First-principles data

tetragonal CaCdTe2 [P-421m]; r2SCAN; ρ: 5.23 g/cc; energy relative to competing phases: 102 meV atom⁻¹; cohesion energy: 3.07 eV/atom
rhombohedral Cs2SrCdI6 [R3]; r²SCAN+rVV10; magnetic moment per atom: 0.0 μB/atom
SrBr2 [P42/mnm], (210) surface; r2SCAN (remark: perhaps lowered by a distortion); γ_surf: 0.2 J m-2
CuBeO2 [P41212]; a test of r²SCAN+U's magnetic order (no splitting calculated) (remark: not an altermagnet); HSE06 mean altermagnetic band splitting: 0.000 eV
monoclinic CaFeIn [P2/m]; r2SCAN; mean atomic volume: 23 Å³ per atom
TiTa2VCr5 [P-3m1], along: 0 0 1; r2SCAN; ideal strength in tension: 34.2 GPa; elongation at peak tensile stress: 24 %
triclinic Mn2Ir [P-1]; r2SCAN; mean atomic volume: 14 Å³ per atom
orthorhombic BaSbF5 [Pbcm]; G0W0 with the Bethe-Salpeter equation (from r²SCAN) (remark: estimated for the indirect exciton, with the direct one at 7.00 eV); calculated optical band gap (G0W0-BSE): 6.76 eV
monoclinic V(AsO4)F [C2/m]; r²SCAN+U+rVV10; mean atomic volume: 13 Å³ per atom
monoclinic Si2B11P [Cm]; evGW0; calculated energy band gap: 3.0 eV
SbSiSe4 [C2/m], no spin; r²SCAN+rVV10; ρ: 3.88 g/cc; cohesion energy: 3.34 eV/atom
tetragonal Mn4AlB5O12Te [I-4]; r²SCAN+U; ρ: 3.92 g/cc
monoclinic ordered Ba0.5Sr0.5I2 [P21/m]; HSE06; calculated energy band gap: 4.3 eV
monoclinic KCuFe2S4 [Cc]; r2SCAN; largest atom-resolved magnetic moment: 3.36 μ_B; Js: 0.00 T; FM stabilisation energy against the most favourable competing order: -426.8 meV per magnetic atom
K2SeI6 [P21/c]; r²SCAN+rVV10; magnetic moment per atom: 0.0 μB/atom
rhombohedral Mg2HgO3 [R-3m]; r2SCAN; formation energy per atom: -2.1 eV/atom
orthorhombic Cu8O11 [Fdd2]; r2SCAN; mean atomic volume: 10 Å³ per atom
BaIr2O5 [P-1]; r²SCANh; mean atomic volume: 14 Å³ per atom
monoclinic Ru3O4 [C2/m]; r2SCAN; formation energy per atom: -0.7 eV/atom
CaYAlO4 [I4mm]; r2SCAN; formation energy per atom: -3.5 eV/atom
PdInF5 [Pnna]; r2SCAN; calculated energy band gap: 2.2 eV
rhombohedral TlCuO2 [R-3m]; r2SCAN; magnetic moment per atom: 0.0 μB/atom
monoclinic FePdAs2Se2 [P21]; r2SCAN; ρ: 7.59 g/cc; energy relative to competing phases: 49 meV atom⁻¹; cohesion energy: 3.57 eV/atom
orthorhombic Fe3CoB3 [Pnma]; r2SCAN; energy relative to competing phases: 46 meV atom⁻¹; cohesion energy: 5.55 eV/atom; Fermi-level density of states: 0.51 per eV per atom